splitting of surface-bound CH$_{3}$C(CH$_{2}$)NCH$_{2}$ into surface-bound CH$_{3}$C(CH$_{2}$)NCH and one hydrogen adatom on the nickel/silicon-terminated (010) face of NiSi (b the shortest axis, c the longest)
functional: r2SCAN+rVV10//rev-vdW-DF2
remark: not checked against measurements
ΔE$_{rxn}$ (species adsorbed separately): 0.51 eV

Hf(N(CH$_{3}$)$_{2}$)4(NH$_{3}$)(ads) → Hf(N(CH$_{3}$)$_{2}$)4(ads) + NH$_{3}$(ads) on the Hf/N-terminated HfN(100) surface
functional: r2SCAN+rVV10//rev-vdW-DF2
remark: this method puts whole depositions too far uphill
ΔE$_{rxn}$ (species adsorbed separately): -0.75 eV

HCOOH* → CHOH* + O* on Mo(321) precovered with 1.2 C$_{6}$H$_{6}$/nm², 1.67 nm² cell
functional: RPBE//rev-vdW-DF2
remark: not checked against measurements
ΔE$_{rxn}$ (species adsorbed separately): -1.11 eV

α-cristobalite SiO$_{2}$(101) with 4.9 ≡Si-OH per nm² (one OH per surface Si bearing it), etch step (*O)3Si(OH) + HF(g) + NH3(g) → (*O)3SiF + H2O(g) + NH3(g) (HF replacing OH, with NH3 as the proton's relay), 1.63 nm² cell
functional: HSE06-D3(BJ)//r2SCAN+rVV10
remark: not checked against measurements
reaction energy from the separated reactants to the separated products: -0.32 eV
reaction energy from the separated reactants to the adsorbed products, before desorption: -1.32 eV
combined desorption energy of the two gas-phase products: 1.01 eV

organosilicate glass (SiCOH) with CH2 as a quarter of its bridges (modelled as Si32C16O48H32), reaction Si-O + H2S → Si-SH + H-O of one molecule with one Si-O bond, at one 1.63 Å bond picked as typical, with the attacked Si bonded to 4 O, and the leaving O to 2 Si at an angle of 144° to the bond
functional: r2SCAN+rVV10
remark: this method missed its lab check on reaction energies; the glass is a bond-switching model
reaction energy relative to the gas-phase molecule and the pristine glass (negative = exothermic): 1.96 eV

otherwise hydrogen-covered AlN(0001) surface, reaction GaCl3(g) + NH2* → NH(GaCl2)* + HCl(g) (exchange with a surface group; the two bonds swap partners) at a surface Al atom, H on three top atoms in four, a neighbouring Al bears H, 1.00 nm² cell
functional: rev-vdW-DF2//r2SCAN+rVV10
remark: not checked against measurements; the surface rearranged as it relaxed
reaction energy from separated reactants to separated products: -0.50 eV

reaction RuO(EtCp)* → RuO* + (EtCp)* on Ru(10-11)
functional: rev-vdW-DF2
remark: this method puts whole depositions too far uphill
ΔE$_{rxn}$ (species adsorbed separately): -0.37 eV

surface reaction CHCHCHCHCCH_ads → CHCCHCHCCH_ads + H_ads on single-crystal W(110)
functional: r2SCAN+rVV10//rev-vdW-DF2
remark: not checked against measurements
ΔE$_{rxn}$ (species adsorbed separately): -1.24 eV

the reaction SiH2OC(CH3)(CHC(CH3)(O))* → SiHOC(CH3)(CHC(CH3)(O))* + H* on Rh(100)
functional: rev-vdW-DF2
remark: not checked against measurements
ΔE$_{rxn}$ (species adsorbed separately): -0.97 eV

*CH$_{3}$C(C)NH$_{2}$ → *CH$_{2}$C(C)NH$_{2}$ + *H on the Co/Si-terminated CoSi$_{2}$(110) facet
functional: RPBE//rev-vdW-DF2
remark: not checked against measurements
ΔE$_{rxn}$ (species adsorbed separately): 0.98 eV

step TaBr* → Ta* + Br* on the Si-terminated TaSi$_{2}$(10$\bar{1}$2) surface with a Si precoverage of 15.7 nm⁻², 1.53 nm² cell
functional: rev-vdW-DF2
remark: this method puts whole depositions too far uphill; the surface itself rearranges; the layer rearranges into a lower form than its reference; an adsorbed state may be short-lived; the layer has a lower arrangement that the search missed; the layer is metastable
ΔE$_{rxn}$ (species adsorbed separately): 0.86 eV

the reaction SiBrN(CH3)2* → SiN(CH3)2* + Br* on Si-terminated C49-TiSi2(021) (axes a < c < b)
functional: RPBE//rev-vdW-DF2
remark: not checked against measurements
ΔE$_{rxn}$ (species adsorbed separately): -0.61 eV

reaction SiH4* + F* → SiH3* + HF* on Si-terminated IrSi(011) (axes b < a < c) precovered with 5.1 F per nm², 1.57 nm² cell
functional: r2SCAN+rVV10//rev-vdW-DF2
remark: not checked against measurements; an adsorbed state may be short-lived; it may split as it lands; the surface itself rearranges; the layer rearranges into a higher form than its reference, and a lower one may exist
ΔE$_{rxn}$ (species adsorbed separately): -1.54 eV

non-crystalline Zr$_{2}$Al$_{2}$O$_{7}$, reaction Zr-O + NH3 → Zr-NH2 + H-O of one molecule with one Zr-O bond, lowest found in a search over such bonds
functional: r2SCAN on r2SCAN+rVV10 geometries
remark: the same calculation in r2SCAN+rVV10 missed its lab check on reaction energies; a learned potential made the glass; the search is unsure in glasses with a metal; the attacked bond doesn't fully break
reaction energy relative to the gas-phase molecule and the pristine glass (negative = exothermic): 0.92 eV

adsorbate-free β-Ga$_{2}$O$_{3}$(010), etch step (*F)(*O)2(*OH)GaF2 → the surface without it + GaF3(g) (GaF3 leaving; once the site has reacted with 3 HF), 1.37 nm² cell
functional: HSE06-D3(BJ)//r2SCAN+rVV10
remark: not checked against measurements; other bonds change too; the surface is metastable, as it has a lower form
reaction energy to separated products: 3.68 eV
desorption energy of the gas-phase product: 2.94 eV

the reaction SiH2Br* → SiH2* + Br* on Si-terminated Mo5Si3(110)
functional: optB88-vdW//rev-vdW-DF2
remark: not checked against measurements
ΔE$_{rxn}$ (species adsorbed separately): -0.29 eV